First-principles data

## InGaZnO4 in the amorphous state, O atom (bonded to 2 Ga and 1 Zn; 2.97 Å from the defect) at interstitial H (charge -1; as H on metal; nearest metals Zn at 1.7 Å, Zn at 1.8 Å, Ga at 3.0 Å, Ga at 3.0 Å and Zn at 3.2 Å)
LAK on r²SCAN geometries results
remark: such values missed their lab check; a learned potential made the glass; usually not the lowest form at this charge
NQCC C_Q for ¹⁷O: 5.85 MHz